DFT results

Crystal & Symmetry & Case & Theory & V/N [Å³ per atom] \\
\hline
HfZr2TiN4 & P2/m, No. 10 & +1.2% biaxial strain in the (001) plane & r2SCAN & 11.5 \\